Simulation summary

Crystal, Space group, System, Method, Remark, Result
the gas-phase dissociative electron attachment e⁻ + Si(iBu)F2 → Si(iBu)F + F⁻, -, -, B2GP-PLYP-D3(BJ)//ωB97X-D3(BJ), not checked against measurements, thermochemical threshold energy at 0 K 1.85 eV
one N atom replacing one O atom in a-InGaZnO4 cooled at a rate of 270 K ps⁻¹, -, "at an O site originally bonded to Ga at 1.82 Å, In at 2.13 Å, In at 2.18 Å", HSE06 (relaxed in HSE06), "a learned potential made the glass; not checked against measurements, and a related check on crystals missed; one site in one model", transition level below conduction band (+1/0) 1.00 eV; transition level below conduction band (0/-1) 0.48 eV; transition level above valence band (+1/-1) 1.66 eV; transition level above valence band (+1/0) 1.40 eV; transition level above valence band (0/-1) 1.93 eV
Li + V system (two neutral atoms in free space), -, "lowest electronic state found, relative to the separate atoms", scalar-relativistic MP2, not checked against measurements, interaction energy (0.07 Å apart) 8781.1 eV; interaction energy (0.1 Å apart) 5197.8 eV; interaction energy (0.125 Å apart) 3665.9 eV; interaction energy (0.15 Å apart) 2721.3 eV; interaction energy (0.2 Å apart) 1639.0 eV; interaction energy (0.25 Å apart) 1047.7 eV
the reaction SiH3F* → SiH3* + F* on Mo/Si-terminated tetragonal MoSi2(110), -, -, harmonic transition-state theory on rev-vdW-DF2, this method missed its lab check on barriers; it probably has a faster way to split, "log10 of the forward rate constant in s⁻¹ (200 °C) 5.7; log10 of the forward rate constant in s⁻¹ (300 °C) 6.9; log10 of the forward rate constant in s⁻¹ (400 °C) 7.8; log10 of the backward rate constant in s⁻¹ (300 °C, per site at unit coverages) 10.3; log10 of the reaction probability per collision from the gas (300 °C) 0.0"
hydrogenated amorphous SiCN with 21 atomic percent hydrogen (simulated as Si46N32C26H28), -, "one CO2 molecule, at one cell's lowest site, centred 2.44 Å from the nearest atom of the undisturbed glass, closest contact C to H 2.52 Å, at rest", r2SCAN+rVV10, "the glass is a bond-switching model; for the intact gas, which may also react with the glass", Bader charge of the molecule -0.05 e; longest bond length in the molecule 1.171 Å; largest displacement of an atom of the glass 0.08 Å; strain energy of the glass 0.01 eV
the gas-phase dissociative electron attachment e⁻ + CH2CHO → HCO⁻ + CH2, -, parent molecule: vinoxy radical, CCSD(T)//ωB97X-D3(BJ), not checked against measurements, thermochemical threshold energy at 0 K 3.88 eV
PtAl2, Fm-3m, "(311) surface, outer planes as cut: Pt/Al/Al/Pt at depths of 0.0/0.4/1.3/1.8 Å", r2SCAN+rVV10//rev-vdW-DF2, not checked against measurements, work function 4.32 eV
P21/c phase of HfO2, -, "clamped to the polar phase's (001) plane at -2% biaxial strain, in its own lowest orientation", r2SCAN+rVV10, not checked against measurements, energy relative to the polar Pca21 film -36.4 meV per formula unit
NiSi2, Fm-3m, "free-standing (111) nanofilm (thickness 3.11 nm), 30 atomic layers, both faces Si-terminated and cut 0.78 Å above the next Ni layer", PBEsol on rescaled r2SCAN geometries, not checked against measurements, excess energy over the bulk crystal (0 K) 0.064 eV/atom; excess energy per nominal surface area (0 K) 1.23 J/m²
"one Ni atom on free-standing graphene with a single C vacancy, at 6% biaxial tension", -, -, HSE06+rVV10 on r2SCAN+rVV10 geometries, the same calculation in r2SCAN+rVV10 missed its lab check; the saddle is unconfirmed, energy relative to the free atom (at the transition state for passing through) -5.99 eV; energy relative to an adatom on the pristine sheet (at the transition state for passing through) -4.76 eV
interstitial-type H defect near the boundary of non-crystalline ZrO2 on non-crystalline Al2O3, -, "5.8 Å into the amorphous ZrO2 from interface 2, bonded to 1 O at charge +1, bonded to 2 Zr at charge -1, Fermi level at the VBM of amorphous ZrO2, against H2 molecules", HSE06, one site in one model; not checked against measurements, formation energy (charge +1) -3.65 eV; formation energy (charge -1) 4.37 eV
AlN, P63mc, "ordered alloy with Ga on 1 of 4 Al sites, wurtzite structure, neutral Al3GaN4 cell of symmetry P3m1, Ga fills whole (0001) planes, in shear on (10-10) along [-12-10], other stresses relaxed", RPBE, -, true shear stress (at 21% shear strain) 17.9 GPa; true shear stress (at 24.5% shear strain) 18.4 GPa; true shear stress (at 28% shear strain) 17.9 GPa